Simulation summary

According to r²SCAN on HSE06 geometries, Ga on Si's site next to In on Si's site in diamond cubic Si [Fd-3m] (charge -1, spin 1/2, about C3v symmetry, nucleus: Ga with 3 Si at 2.36 to 2.37 Å and 1 In at 2.68 Å, part of the defect and with the most spin) has an atomic spin population (Voronoi partitioning) of 0.267 electrons.